Calculated properties

Pb2BiTaO6 (space group Amm2), +3% biaxial strain in the (100) plane, other dimensions held
functional: PBEsol
mean distance to the nearest neighbour: 2.082 Å
shortest distance from Ta to its first shell of neighbours: 1.839 Å
longest distance from Ta to its first shell of neighbours: 1.925 Å

WSe2, sheet
functional: PBE
mean distance to the nearest neighbour: 2.560 Å
height between the outermost atoms: 3.785 Å
lattice constant a: 3.303 Å
lattice constant b: 5.952 Å
mean distance from the Se site to its 3 nearest neighbours: 2.586 Å

MoTe2, sheet, both in-plane lattice constants changed by +6%
functional: PBE
mean distance to the nearest neighbour: 2.784 Å
height between the outermost atoms: 3.473 Å
shortest distance from Mo to its first shell of neighbours: 2.784 Å
longest distance from Mo to its first shell of neighbours: 2.784 Å

HfSTe, sheet, cell parameters taken from MoSTe
functional: PBEsol
mean distance to the nearest neighbour: 2.609 Å
height between the outermost atoms: 3.740 Å
mean distance from the Hf site to its 6 nearest neighbours: 2.686 Å

Zr5C2N3 (space group R-3m, no. 166), under biaxial strain of +3% in the (0001) plane, other dimensions fixed
functional: r2SCAN
mean distance to the nearest neighbour: 2.350 Å
shortest distance from C to its first shell of neighbours: 2.351 Å
longest distance from C to its first shell of neighbours: 2.359 Å

BSb, sheet, +1% biaxial strain in its plane
functional: PBEsol
mean distance to the nearest neighbour: 2.158 Å
height between the outermost atoms: 0.000 Å
shortest distance from Sb to its first shell of neighbours: 2.158 Å
longest distance from Sb to its first shell of neighbours: 2.158 Å

RuCoNi (space group I4mm, no. 107), cell parameters taken from FeCoNi
functional: PBEsol
mean distance to the nearest neighbour: 2.440 Å
mean distance from the Ru site to its 12 nearest neighbours: 2.487 Å

hcp Li (space group P63/mmc), +5.4% shear strain between [11-20] and [1-100]
functional: PBE
mean distance to the nearest neighbour: 2.983 Å
shortest distance from Li to its first shell of neighbours: 2.983 Å
longest distance from Li to its first shell of neighbours: 3.126 Å